Computed values

Compound	Case	Method	net Bader charge of the adsorbate [e]	Work function change upon adsorption, ΔΦ [eV]	Highest adsorbate normal-mode frequency (harmonic approximation) [cm⁻¹]
CH3CH(CH3)OH on the (111) face of rhodium precovered by N,N′-dimethylacetamidinate at 2.5 per nm²	1.57 nm² cell, Me-amd: N,N'-dimethylacetamidinate	rev-vdW-DF2	-0.08	0.18	3297